First-principles data

With DFT (PBEsol), we obtain for a neutral O vacancy in SrCaCu2O4 (P4/mmm) (32-atom cell, from the pure elements) a defect formation energy of 2.43 eV.
With DFT (PBEsol), we obtain for a neutral Be self-interstitial (Be_{i}) in ordered BeTe0.25Se0.75 (No. 215) (32-atom supercell, elemental reference states) a defect formation energy of 3.69 eV.
With WC, we obtain for a neutral Sb-on-Al antisite in AlSb (I-4m2) (under +1.6% of biaxial strain in the (001) plane, 54-atom cell, Al-rich) (remark: doubtful: it includes the strain energy of another functional's geometry) a defect formation energy of 2.00 eV.
Calculations on neutral N in an interstitial position (N_{i}) in Ge1 Pd6 Si2 (No. 143) (27-atom supercell, elemental reference states) with PET-MAD-S 1.6 (machine-learned potential) yield a defect formation energy of 1.77 eV.
With rSCAN, we obtain for a neutral La-site vacancy (V_{La}) in lanthanum hexaboride (No. 221) (28-atom supercell, B-rich conditions) (remark: doubtful: it includes the strain energy of another functional's geometry) a defect formation energy of -0.04 eV.
Calculations on a neutral Sb self-interstitial (Sb_{i}) in ordered Ga0.25Al0.75Sb0.5As0.5 (No. 38) (32-atom supercell, elemental reference states) with r2SCAN meta-GGA (remark: doubtful: it includes the strain energy of another functional's geometry) yield a defect formation energy of 3.76 eV.
Calculations on a neutral Nb-on-Mo antisite defect (Nb_{Mo}) in Mo1 Nb1 S4 (No. 187) ((0001) biaxial strain ε = -1.2%, 24-atom cell, relative to the pure elements) with r2SCAN+D3(BJ) yield a defect formation energy of -0.50 eV.
Calculations on a neutral H interstitial in HfTe2 (P-3m1) (27-atom cell, Hf-rich) with DFT (PBE) (remark: doubtful: it includes the strain energy of another functional's geometry) yield a defect formation energy of 0.54 eV.